{"compound": "(100) Rb₅Au₃O₂ surface", "space_group": "Pbam", "system": "14.6-Å-thick slab", "method": "HSE06", "theoretical minimum vertical band gap [eV]": 1.730}
{"compound": "(110) Bi₂Si₂O₇ surface", "space_group": "C2/m", "system": "11.1-Å-thick slab", "method": "SG4", "theoretical minimum vertical band gap [eV]": 2.894}
{"compound": "(100) Ga₃Al₂P₃Sb₂ surface", "space_group": "Imm2", "system": "6.1-Å-thick slab", "method": "HISS", "theoretical minimum vertical band gap [eV]": 1.292}
{"compound": "(11-20) Cd₃ZnS₃Te surface", "space_group": "R3m", "system": "4.1-Å-thick slab", "method": "PBEsol+D3(BJ)", "theoretical minimum vertical band gap [eV]": 0.683}
{"compound": "(110) trilithium niobate surface", "space_group": "Pmn2₁", "system": "8.5-Å-thick slab", "method": "HSE06", "theoretical minimum vertical band gap [eV]": 6.654}
{"compound": "PdAg2F5", "space_group": "C2/c", "system": "(110) surface, 9.6 Å film", "method": "HISS", "theoretical minimum vertical band gap [eV]": 0.552}
{"compound": "PtSSe", "space_group": "P-3m1", "system": "nanosheet, 2L", "method": "rev-vdW-DF2", "theoretical minimum vertical band gap [eV]": 1.106}
{"compound": "HfZr₄Se₁₀", "space_group": "C2/m", "system": "nanosheet, 1 ML", "method": "r2SCAN+D3(BJ)", "theoretical minimum vertical band gap [eV]": 0.897}